Calculated properties

Ca2AuP in R3m by r2SCAN+D4 => electron effective mass 0.48 m_e
Sr2SiO4 in I4/mmm by revTPSS => electron effective mass 0.53 m_e